First-principles data

HfZrTi2Se8 (Pm, No. 6) / PBE / mean radius of the first coordination shell around the selenium site 2.682 Å
Ga2AsSb (R3m), on the lattice of Al2AsSb / PBEsol (remark: doubtful) / average DOS within approximately ±0.2 eV of the Fermi level 0.030 states/eV per atom
MnFe2Co (Imm2) / PBE / formation enthalpy 0.05 eV/atom
K2AgCoF6 (Fm-3m, No. 225) / PBE / cell volume per atom 15.7 A^3/atom
strontium aluminum tantalate (P4/mmm, No. 123), -1% biaxial strain in the (001) plane / PBEsol (remark: doubtful) / electron effective mass m* 0.39 m_0
Hf3ZrTi2N6 (P-1, No. 2), +0.8% biaxial strain in the (001) plane / PET-OMat-S (machine-learned potential) / strain energy E_s 1.841 meV atom⁻¹ / avg. in-plane stress (+ = tension) 3.300 GPa
Li2BiNbO6 (Amm2, No. 38), +3% uniaxial strain along [010] / GW (G0W0@PBE) / theoretical lowest direct band-gap energy E_dir 1.936 eV
ordered ZrS1.5Se0.5, atomically thin sheet / r2SCAN (remark: doubtful) / hole conductivity effective mass (directional harmonic mean) 1.236 m_0
ordered Cd0.25Mg0.75O (Amm2, No. 38) / PET-OMAD-S+D3(BJ) (machine-learned potential) / cell volume per atom 13.2 A^3/atom
Ge4Bi3SbTe10 (Pm, No. 6) / LAK (remark: doubtful: the gap is so narrow that the bands may be crossed or inverted) / theoretical lowest direct band-gap energy E_dir 0.364 eV
In (Im-3m), +2% uniaxial strain along [111], other dimensions held / SevenNet-l3i5 (machine-learned potential) / strain energy E_s 1.057 meV atom⁻¹ / uniaxial stress (tension positive) 0.598 GPa
ZrO2 (I4/m) / PET-OMat-S (machine-learned potential) / bulk modulus K 71 GPa [expt.: ZrO2 (ZrO2 type, 7-coordinated, P21/c): bulk modulus = 210 GPa]
InBNAs (P-6m2, No. 187) / PBE+D3(BJ) / formation enthalpy 0.50 eV/atom
lanthanum monotelluride (Fm-3m, No. 225), on the lattice of LaSe / PW91 / average DOS within approximately ±0.2 eV of the Fermi level 0.581 states/eV per atom / average electron speed at the Fermi level 7.415 10⁵ m/s
ordered HgS0.5Se0.5 (R3m, No. 160) / PBE+D3 / cell volume per atom 27.8 A^3/atom
strontium titanium oxide (P4mm, No. 99) / LDA / lattice parameter a 3.862 Å / c 3.862 Å / mass per unit volume 5.290 g/cm^3 / mean nearest-neighbour distance 2.084 Å / smallest separation between any titanium atom and another atom 1.918 Å [expt.: SrTiO3 (Pm-3m): density = 5.123 g/cm³ (298 K)]